When cubic LiBr(100) on a cubic MgSc$_2$S$_4$(100) substrate is calculated with r2SCAN+rVV10, the work of separation is 0.176 J/m², the shortest distance across is 2.48 Å and the interface dipole is -0.744 eV.

When Fm-3m NaBr(110) on Immm RbO(001) is calculated with r2SCAN+rVV10, the work of separation is 0.206 J/m², the shortest distance across is 3.66 Å and the interface dipole is 0.702 eV.